First-principles data

We ran r²SCAN+rVV10 shifted to the HSE06 gap on cubic Cs<sub>2</sub>NaCmI<sub>6</sub> [#225] and found that its RI (long-wavelength limit) is 1.85, its high-frequency dielectric constant is 3.43, its real refractive index (589 nm) is 1.90, its Abbe's number is 25, its photon energy hν at the 1 per micron onset of direct absorption is 4.27 eV and its calculated absorption onset energy minus bandgap is 0.12 eV.
We ran r²SCAN+rVV10 shifted to the HSE06 gap on monoclinic F<sub>5</sub>Tl [#8] and found that its RI (long-wavelength limit) is 1.62, its high-frequency dielectric constant is 2.63, its real refractive index (589 nm) is 1.65, its birefringence in the long-wavelength limit is 0.190, its birefringence Δn at 589 nm is 0.204 and its Abbe's number is 34.
When triclinic C<sub>13</sub>H<sub>13</sub>ClN<sub>2</sub>O [#2] is calculated with r²SCAN+rVV10 shifted to the HSE06 gap, the RI (long-wavelength limit) is 1.91, the high-frequency dielectric constant is 3.66, the real refractive index (589 nm) is 2.05, the birefringence in the long-wavelength limit is 0.584, the birefringence Δn at 589 nm is 0.717 and the Abbe's number is 5.5.
When triclinic C<sub>12</sub>H<sub>14</sub>Cl<sub>4</sub>N<sub>4</sub>O<sub>2</sub>Pt [#2] is calculated with r²SCAN+rVV10 shifted to the HSE06 gap, the RI (long-wavelength limit) is 1.87, the high-frequency dielectric constant is 3.51, the real refractive index (589 nm) is 1.96, the birefringence in the long-wavelength limit is 0.340, the birefringence Δn at 589 nm is 0.382 and the Abbe's number is 9.3.
We ran r²SCAN shifted to the HSE06 gap on monoclinic Ge<sub>3</sub>Li<sub>3</sub>P<sub>7</sub> [#11] and found that its RI (long-wavelength limit) is 3.00, its high-frequency dielectric constant is 9.01, its real refractive index (589 nm) is 3.44, its birefringence in the long-wavelength limit is 0.272, its birefringence Δn at 589 nm is 0.395 and its photon energy hν at the 1 per micron onset of direct absorption is 1.90 eV.
When cubic BeCoGaTi [#216] is calculated with r²SCAN shifted to the HSE06 gap, the RI (long-wavelength limit) is 4.85, the high-frequency dielectric constant is 23.5, the real refractive index (589 nm) is 5.57, the photon energy hν at the 1 per micron onset of direct absorption is 1.83 eV, the calculated absorption onset energy minus bandgap is 1.06 eV and the photon energy hν at the 10 per micron onset of direct absorption is 1.83 eV.
When orthorhombic barium zinc fluoride [#62] is calculated with r²SCAN shifted to the HSE06 gap, the RI (long-wavelength limit) is 1.52, the high-frequency dielectric constant is 2.32, the real refractive index (589 nm) is 1.53, the birefringence in the long-wavelength limit is 0.014, the birefringence Δn at 589 nm is 0.015 and the Abbe's number is 92. Experimentally, BaZnF4 (Cmc21) has a refractive index of 1.5214 (at 589 nm, greatest principal value).
We ran r²SCAN+U shifted to the HSE06 gap on ZnMoF6 [P-31c] and found that its RI (long-wavelength limit) is 1.63, its high-frequency dielectric constant is 2.64, its real refractive index (589 nm) is 1.65, its birefringence in the long-wavelength limit is 0.025, its birefringence Δn at 589 nm is 0.027 and its photon energy hν at the 1 per micron onset of direct absorption is 4.45 eV.
When monoclinic Ce<sub>2</sub>Li<sub>3</sub>Se<sub>6</sub>Y [#12] is calculated with r²SCAN shifted to the HSE06 gap, the RI (long-wavelength limit) is 2.24, the high-frequency dielectric constant is 5.02, the real refractive index (589 nm) is 2.32, the birefringence in the long-wavelength limit is 0.085, the birefringence Δn at 589 nm is 0.099 and the photon energy hν at the 1 per micron onset of direct absorption is 3.02 eV.
When rhombohedral Cl<sub>6</sub>KNa<sub>2</sub>Sc [#146] is calculated with r²SCAN+rVV10 shifted to the HSE06 gap, the RI (long-wavelength limit) is 1.65, the high-frequency dielectric constant is 2.71, the real refractive index (589 nm) is 1.67, the birefringence in the long-wavelength limit is 0.002, the birefringence Δn at 589 nm is 0.003 and the Abbe's number is 37.
When Bi2NiF8 [C2/m] is calculated with r²SCAN+U+rVV10 shifted to the HSE06 gap, the RI (long-wavelength limit) is 1.78, the high-frequency dielectric constant is 3.18, the real refractive index (589 nm) is 1.81, the birefringence in the long-wavelength limit is 0.091, the birefringence Δn at 589 nm is 0.093 and the Abbe's number is 46.
We ran r²SCAN shifted to the HSE06 gap on rhombohedral AlO<sub>7</sub>RbSe<sub>2</sub> [#166] and found that its RI (long-wavelength limit) is 1.68, its high-frequency dielectric constant is 2.81, its real refractive index (589 nm) is 1.70, its birefringence in the long-wavelength limit is 0.071, its birefringence Δn at 589 nm is 0.076 and its Abbe's number is 52.
We ran r²SCAN shifted to the HSE06 gap on rhombohedral Be<sub>3</sub>P<sub>3</sub>Y [#148] and found that its RI (long-wavelength limit) is 3.23, its high-frequency dielectric constant is 10.5, its real refractive index (589 nm) is 4.05, its birefringence in the long-wavelength limit is 0.309, its birefringence Δn at 589 nm is 0.702 and its photon energy hν at the 1 per micron onset of direct absorption is 1.79 eV.
We ran r²SCAN+rVV10 shifted to the HSE06 gap on monoclinic AuLaS<sub>3</sub>Sr [#11] and found that its RI (long-wavelength limit) is 2.56, its high-frequency dielectric constant is 6.54, its real refractive index (589 nm) is 2.85, its birefringence in the long-wavelength limit is 0.149, its birefringence Δn at 589 nm is 0.333 and its photon energy hν at the 1 per micron onset of direct absorption is 1.14 eV.
When trigonal AgCl<sub>6</sub>CsTc [#163] is calculated with r²SCAN+rVV10 shifted to the HSE06 gap, the RI (long-wavelength limit) is 1.83, the high-frequency dielectric constant is 3.36, the real refractive index (589 nm) is 1.94, the birefringence in the long-wavelength limit is 0.069, the birefringence Δn at 589 nm is 0.141 and the photon energy hν at the 1 per micron onset of direct absorption is 2.62 eV.
We ran r²SCAN shifted to the HSE06 gap on monoclinic As<sub>2</sub>LiNbO<sub>6</sub> [#5] and found that its RI (long-wavelength limit) is 2.01, its high-frequency dielectric constant is 4.02, its real refractive index (589 nm) is 2.06, its birefringence in the long-wavelength limit is 0.208, its birefringence Δn at 589 nm is 0.240 and its Abbe's number is 25.